DFT results

Fe3W2MoGe2 [#47]
functional: PBE
mean distance from W to its 12 nearest neighbours: 2.705 Å